Rb8As2Te9 [P-1] by r2SCAN+rVV10 (remark: the crystal is unstable) → energy release (−ΔE) on reactive uptake of O2 5.19 eV per molecule